Computed values

LAK on r2SCAN geometries predicts that a Ga atom (bonded to 4 O at 1.81 to 1.91 Å) in amorphous In-Ga-Zn oxide (In:Ga:Zn = 1:4:1) (defect-free, quenched sample 4) (remark: such values missed their lab check; a learned potential made the glass) has a C_Q(⁷¹Ga) of -24.4 MHz.
HSE06 gives V_Ga near the interface of Al2SiO5 with the (0001) face of GaN (d = 3.5 Å from interface 1 into GaN, (0001) Ga-face of GaN abutting Al2SiO5, NN: 4 N) (remark: one site in one model; the defect moves or rebonds away from this site; includes a wider rearrangement of the stack; not converged with the cell's size; this method missed its lab check; includes rebonding) a mass-weighted atomic displacement on charge capture or emission, ΔQ (+2/-2) of 20.3 amu^½ Å.
RPBE on r2SCAN+rVV10 geometries gives a shorted metal-ferroelectric-metal structure of Pca2_1 Hf0.5Zr0.5O2(001) with W(110) as top and bottom electrodes (bcc W strained to fit an ordered-alloy film of 8 cation layers, sharp interfaces, single domain, P defined relative to cubic fluorite, additional H incorporated at the top-electrode interface (1/2 per outermost cation)) (remark: not checked against measurements; such voltages were far off in lab checks, mostly with the wrong sign) a built-in potential difference at zero D field (electron SBH, top minus bottom) of 0.02 V.
r2SCAN ΔSCF on r2SCAN+rVV10 geometries predicts that a surface Ge atom (bonded to H and 3 Ge; 0.4 Å below the adsorbate-free surface's top heavy atom) beside the adsorbed product of the step MeOH → OMe* + H* (MeOH dissociates at a bond to H) on bare Ge(100), with buckled dimers (p(2×2)) (coverage 0.78 per nm²) (remark: a 3p hole stands in for the 3d one; the product may have lower forms) has an EB(Ge 3d5/2) (adsorbate-free surface E_vac = 0, calibrated to one experimental line) of 33.84 eV, a Ge 3d5/2 binding energy shift relative to the substrate peak of 0.04 eV, a ΔBE_initial(Ge 3d5/2) vs. substrate peak of -0.17 eV and a core-hole screening contribution to the Ge 3d5/2 BE shift relative to the substrate signal of 0.21 eV.
r2SCAN+rVV10 gives monoclinic (P21/c) Hf0.5Zr0.5O2 with Ba on 3.12% of the cation sites and compensating vacancies on 1.56% of the O sites (clamped to the polar phase's (001) plane at +3% biaxial strain, in its own lowest orientation, one quasi-random Zr16Hf15BaO63 cell) an average bond distance of Hf to its bonded neighbors of 2.126 Å.
PBEsol gives the band of the Si-O stretch of OH bonded to Si (mixed with the bend of OH bonded to Si; motion of the slab's own bonds; the 3rd highest in wavenumber of 3 such; one mode per cell) at the reacting site after the step O-H* + SiPh(OMe)3 → O-SiPh(OMe)2* + MeOH on alpha-cristobalite SiO2 (101) surface carrying 4.9 × 10¹⁴ single silanols/cm² (A_cell = 1.6 nm²) (remark: not checked against measurements; another conformer than in r2SCAN+rVV10; the product may have lower forms) an infrared band strength per cell for out-of-plane polarisation of 54 km/mol.
r2SCAN gives polar orthorhombic HfO2 (space group 29) with cation-site Gd at 6.25% and compensating O vacancies on 1.56% of the O sublattice ((001) film with εxx = εyy = -2% in the film plane, one Hf30Gd2O63 SQS supercell, all polar units switched together via the tetragonal phase) (remark: not checked against measurements) a switching barrier Eb of 64.9 meV per formula unit, an energy of the polarization-reversed state with respect to the starting state, for a fixed dopant arrangement of 26.7 meV per formula unit and a spontaneous polarisation along c, taken as half the switched charge of 53.0 μC/cm2.
RPBE predicts that Al-site Ti at the commensurate NiAl(110)/3C-SiC(111) heterointerface, Si-terminated on the SiC side (1 solute per 1.16 nm², 10:14 surface unit cell match, twist angle 10.9°, SiC strain 1.4% and -0.6%) (remark: the same calculation in r2SCAN missed its lab check; an idealized interface, with no sites tried inside the SiC) has an effect of solute on work of separation, per solute atom, Rice-Wang (positive = cohesion-enhancing, negative = embrittling), NiAl-side fracture surface carrying the solute of 0.19 eV.
r2SCAN gives a Ga atom (bonded to 4 O; to 5 O without the defect; 2.96 Å from the defect) at an O vacancy holding two H (charge +2; as one H on metal and a hydroxyl; the missing O was bonded to 2 Ga and 1 Zn; nearest metals Ga at 1.5 Å, Zn at 2.4 Å, Ga at 2.5 Å, Zn at 3.1 Å and Zn at 3.3 Å) in amorphous ternary oxide containing gallium and zinc in a mole ratio of 1 to 1 (remark: such values missed their lab check; a learned potential made the glass) a C_Q(⁷¹Ga) of -28.4 MHz and an EFG tensor asymmetry of 0.48.
HSE06 + transition-state theory with a kT/h prefactor gives Si dangling-bond defect of the Si_2O≡Si type near the interface of SiO2 on Si(001) (1.2 Å into the Si from interface 1, total charge 0, reaction: Si• + NH3 → Si-NH2 + H) (remark: one path at one site in one model; the bonds that change differ from those named; the released atom ends up bonded, not free; only one step of a longer route, starting from an intermediate; the products have a lower arrangement; not checked against measurements) a log10 of the reverse-reaction rate per second with zero-point vibrational energy correction, 125 °C of 9.0 and a log10 of the reverse-reaction rate per second with zero-point vibrational energy correction, 400 °C of 10.8.
r2SCAN gives an O atom (bonded to 1 Ga and 2 Zn; 2.82 Å from the defect) at an O vacancy holding one H (charge -1; as H on metal; the missing O was bonded to 3 Ga; nearest metals Ga at 1.5 Å, Ga at 1.9 Å, Ga at 2.0 Å, Zn at 2.5 Å and Zn at 3.4 Å) in amorphous Ga-Zn oxide (Ga:Zn = 1:2) (remark: such values missed their lab check; a learned potential made the glass; it may ionize in a larger cell; metals trap two of the electrons, and in HSE06 such forms are almost never as stable as charge +1) an electric quadrupole coupling constant C_Q of the O-17 nucleus of 4.16 MHz and an EFG tensor asymmetry of 0.37.
CCSD(T) with measured sublimation enthalpies predicts that the reaction Ni(dmap)2(g) + 2 Al(CH3)3(g) → Ni(s) + 2 Al(dmap)(CH3)2(g) + C2H2(g) + 2 H2(g) (dmap: 1-dimethylamino-2-propoxide) has a ΔH_rxn(298 K) of -1.02 eV.
rev-vdW-DF2 predicts that the dissociation of adsorbed CH3CH into adsorbed CH3C and H on the Hf/N-terminated HfN(100) surface (remark: not checked against measurements) has an energy of reaction with all species adsorbed separately of 0.54 eV.
RPBE gives Rh (fcc) sigma-9 (221)[1-10] symmetric tilt boundary containing Mo (solute coverage of one atom per 0.87 nm²) (remark: the same calculation in r2SCAN missed its lab check) a segregation energy at the preferred site with respect to the substitutional position in bulk Rh (negative = exothermic) of -0.15 eV.
optB88-vdW on rev-vdW-DF2 geometries predicts that an ordered monolayer of the carboxylic acid C11H5F17O2 (R-COOH → RCOO* + ½ H2, R = 1H,1H,2H,2H-perfluorodecyl) on (111) face of bare platinum (coverage 3 molecules nm⁻², 1 per surface cell) (remark: not checked against measurements) has a ΔE_rxn per molecule (vs uncoated surface + gas, negative if favourable) of -1.47 eV.
ωB97M-V/SMD//B3LYP-D4 gives the aqueous reaction Si(NH2)2(OH)-NHSiH3 + F⁻ (Si–N cleavage, SiN_x cluster model) (explicit solvation by 6 further H2O, 1 mol dm⁻³ etchant, by an associative mechanism) (remark: this method missed its lab check; ωB97M-V's Si-N barriers are far below those from measured etch rates) a gas-phase electronic energy term in the Gibbs free energy barrier ΔG‡ at 25 °C of -38.5 kJ mol⁻¹, a continuum solvation contribution to ΔG‡ at 25 °C of 35.9 kJ mol⁻¹, a ZPE correction to the activation free energy at 25 °C of 0.0 kJ mol⁻¹, a thermal enthalpy contribution to ΔG‡ at 25 °C of -0.9 kJ mol⁻¹ and a −TΔ‡S (25 °C) of 55.2 kJ mol⁻¹.